compound & case & method & remark & quadrupole coupling C_Q of ¹⁷O [MHz] & field-gradient asymmetry η \\
\hline
low-density a-InGaZnO₄ (ρ = 4.75 g/cm³) & O atom (bonded to 1 In and 2 Ga; 2.97 Å from the defect) at an O vacancy holding one H (charge +1; as H on metal; the missing O was bonded to 1 In, 1 Ga and 2 Zn; nearest metals Zn at 1.7 Å, Zn at 1.9 Å, Ga at 2.2 Å, In at 2.5 Å and Zn at 3.1 Å) & DFT (r2SCAN) & such values missed their lab check; a learned potential made the glass & 6.28 & 0.04 \\